Simulation summary

crystal; symmetry; system; method; result
LuS; #216; -; GGA-PBEsol; "density of states within about 0.2 eV of the Fermi level 0.475 states/eV per atom; mean Fermi velocity 6.146 10⁵ m/s; energy relative to the rocksalt structure 481.5 meV/atom"
AlB3N4; #25; 3 GPa; PBE+D3(BJ); mean electron effective mass 0.69 m_e